EAM (force field) gives FePtNi2 (Pmmm) (+1.2% biaxial strain in the (001) plane) an energy difference ΔE with respect to the unstrained lattice of 3.162 meV atom⁻¹ and a mean in-plane stress σ_∥ (positive = tensile) of 3.620 GPa.
rev-vdW-DF2 gives beta-WB (No. 63) (-1.5% uniaxial deformation along [001]) a near-Fermi-level density of states (DOS, window half-width ≈ 0.2 eV) of 0.411 states/eV per atom and a Fermi-surface average of v_F of 6.646 10⁵ m/s.
PBEsol predicts that hexagonal HgZnSe₂ (No. 186) has a ΔE_f of -0.41 eV per atom.
WC predicts that cubic AuIn (No. 221) (remark: doubtful) has a Fermi-surface average of v_F of 9.973 10⁵ m/s.